Calculated properties

r²SCAN+rVV10 run on β-Si3N4(0001) with 6.0 NH2 and 6.0 NH per nm², reaction N-HfCl3* + NH3 → N-HfCl2(NH2)* + HCl (co-reactant's ligand exchange; following N-H* + HfCl4 → N-HfCl3* + HCl; the grafted Hf is bonded to one N and three NH2 of the surface), 1.50 nm² cell finished: zero-point vibrational contribution to the activation energy out of the adsorbed precursor state = 0.04 eV, ZPE correction to the apparent activation barrier, measured from the separated reactants = 0.10 eV, ZPE contribution to the adsorption energy of the precursor state before reaction = 0.06 eV, ZPE(separated products) − ZPE(separated reactants) = -0.09 eV
GGA-PBEsol run on vanadium disilicide (P6_222), exchange of a host V atom with a neighboring V vacancy, jump distance 3.09 Å, fractional displacement (0.5, 0, -0.33) (remark: not checked against measurements; not relaxed in its magnetic state) finished: saddle-point energy relative to the initial state = 4.88 eV
r²SCAN run on amorphous multicomponent oxide with In, Ga and Zn cations in a mole ratio of 4:2:3, O atom (bonded to 3 In; 3.14 Å from the defect) at an O vacancy holding one H (charge -1; as H on metal; the missing O was bonded to 1 In, 1 Ga and 2 Zn; nearest metals Zn at 1.6 Å, In at 2.0 Å, In at 2.2 Å, Zn at 2.3 Å and Ga at 3.0 Å) (remark: such values missed their lab check; a learned potential made the glass; it may ionize in a larger cell; metals trap two of the electrons, and in HSE06 such forms are almost never as stable as charge +1) finished: ¹⁷O quadrupole coupling C_Q (eQV_zz/h) = 5.81 MHz, quadrupolar asymmetry parameter ηQ = 0.21
CCSD(T)//ωB97X-D3(BJ) run on the gas-phase dissociative electron attachment e⁻ + nPrOH → CH3CH2CHOH + H⁻, parent molecule: 1-propanol (remark: not checked against measurements) finished: thermochemical threshold at 0 K = 3.32 eV
transition-state theory on r²SCAN+rVV10 run on non-crystalline SiCN hydrogenated to 39 at.% H (cell formula Si36N22C28H54), reaction Si-H + H2S → Si-SH + H2 of one molecule with one Si-H bond, at one 1.49 Å Si–H bond selected for a low transition-state energy, attacked Si coordinated by 1 H, 2 N and 1 C, leaving H by 1 Si (remark: not checked against measurements; the glass is a bond-switching model; other bonds change too; no tunnelling or back reaction) finished: decadic logarithm of the kinetic prefactor in s⁻¹ with the zero-point vibrational term at 900 °C = 11.9
r²SCAN run on InGaZnO4 in a low-density amorphous state at 4.75 g/cm³, In atom (bonded to 6 O; 3.78 Å from the defect) at an O vacancy holding one H (charge +1; as H on metal; the missing O was bonded to 2 Ga and 1 Zn; nearest metals Ga at 1.7 Å, Ga at 1.9 Å, Zn at 2.3 Å, Ga at 3.6 Å and In at 3.8 Å) (remark: such values missed their lab check, which had only other elements; a learned potential made the glass) finished: ¹¹⁵In quadrupole coupling C_Q (eQV_zz/h) = -91 MHz, quadrupolar asymmetry parameter ηQ = 0.56
scalar-relativistic PBE0 run on isolated neutral In–Bi atom pair, ΔE = E_pair − ΣE_atom, lowest electronic state identified (remark: not checked against measurements) finished: interatomic potential at 0.4 Å = 8840.2 eV, interatomic potential at 0.45 Å = 6206.5 eV, interatomic potential at 0.5 Å = 4513.0 eV, interatomic potential at 0.6 Å = 2550.9 eV, interatomic potential at 0.7 Å = 1485.2 eV, interatomic potential at 0.8 Å = 894.8 eV
r²SCAN+rVV10 run on amorphous SiO2 (OH/Si = 1/6, modeled as Si36O75H6), reaction Si-OH + NH3 → Si-NH2 + H2O of one molecule with one Si-OH bond, scissile bond 1.61 Å, one site picked for a low-lying TS, Si reaction center bound to 4 O, departing O bound to 1 H and 1 Si at 125° from the scissile bond (remark: the glass is a bond-switching model; other bonds change too) finished: zero-point contribution to the precursor-state energy (referenced to the gas-phase molecule and pristine glass) = 0.16 eV
rev-vdW-DF2 on r²SCAN+rVV10 geometries run on isolated gallium atom on a free-standing hexagonal BN monolayer with a single nitrogen vacancy (remark: the same calculation in r2SCAN+rVV10 missed its lab check) finished: Eb at the lowest-energy site, relative to the free atom (positive = bound) = 1.97 eV, saddle-point energy for passing through, measured from the free-atom limit = 1.53 eV, energy at the global minimum site vs. adatom on the pristine sheet = -1.66 eV, transition-state energy of through-layer migration, adatom on the pristine layer as reference = 1.84 eV
r²SCAN+rVV10//rev-vdW-DF2 run on O2 adsorbed on the ScSi (010) face terminated by scandium and silicon (c axis shortest, b axis longest) (remark: the same calculation in rev-vdW-DF2 missed its lab check; the program warned about an electronic state) finished: adsorption energy E_ads (negative = bound) = -3.98 eV, formation energy ΔEf with respect to gaseous H2O and H2 = 0.99 eV
transition-state theory on rev-vdW-DF2//r²SCAN+rVV10 run on amorphous TiO2 film surface with an areal OH density of 4.1/nm², acetic acid adsorbed, 1.46 nm² supercell (remark: not checked against measurements; one patch of a glass that a learned potential made) finished: Arrhenius Ea for molecular desorption at 250 °C = 1.08 eV, log10 of the first-order rate constant for molecular desorption in s⁻¹ at 150 °C = 5.2, log10 of the first-order rate constant for molecular desorption in s⁻¹ at 250 °C = 7.7, log10 of the first-order rate constant for molecular desorption in s⁻¹ at 350 °C = 9.3, log10 of the first-order rate constant for molecular desorption in s⁻¹ at 450 °C = 10.5
r²SCAN on r²SCAN+rVV10 geometries run on (100)-oriented Si0.5Ge0.5 in the 2×1 dimer reconstruction with one chemisorbed H at every dimer atom, F atom (in F2N; bonded to N; one of 2 alike) of reacted NF3 (split into F2N (on Ge) and F (on Si)), 0.82 nm⁻² coverage (remark: one random arrangement of the alloy; other products may be lower; less sure, as electrons probably drifted into a level that the hole pulls down) finished: F Bader charge (core-hole state, incl. hole charge) = 0.15 e, Bader electrons gained by the adsorbate upon core-hole creation (overestimates the charge transfer) = 0.37
B2GP-PLYP-D3(BJ)//ωB97X-D3(BJ) run on gas-phase DEA reaction SiFCl + e⁻ → SiCl⁻ + F (remark: not checked against measurements) finished: thermochemical threshold at 0 K = 5.11 eV
DFT-LDA run on polar orthorhombic (Pca21) ZrO2 with In on 3.12% of the cation sites and Ta on 3.12% of the cation sites, stress-free, single Zr30InTaO64 special quasirandom structure, collective polarization reversal through the nonpolar tetragonal intermediate (remark: not checked against measurements) finished: polarization switching barrier = 39.2 meV per formula unit, energy of the switched state relative to the initial state, with the dopant sites unchanged = -0.6 meV per formula unit, Ps along c (ΔP/2) = 56.3 μC/cm2
r²SCAN run on Cl on O's site in amorphous In-Ga oxide (In:Ga = 1:2), at an O site originally bonded to Ga at 1.84 Å, Ga at 1.88 Å, In at 2.17 Å (remark: a learned potential made the glass; not checked against measurements; one site in one model) finished: O-vacancy filling reaction energy vs. ½Cl2 (q_empty = 0, q_filled = +1, EF at CBM, favorable below zero) = -2.35 eV, O-vacancy filling reaction energy vs. ½Cl2 (q_empty = +2, q_filled = +1, EF at CBM, favorable below zero) = -0.74 eV
DD-PBE0 run on oxygen interstitial (O_i) in a-In-Ga-Zn-O with In:Ga:Zn = 2:3:1, local structure when q = 0: peroxide unit, O–Ga/O–In = 1.94/2.12 Å for one O and 2.00/2.61 Å for the other (remark: a learned potential made the glass; not checked against measurements, and a related check on crystals missed; a single hole may be bound too weakly; one site in one model; includes a lasting rearrangement of the glass) finished: defect correlation energy U_eff = -0.78 eV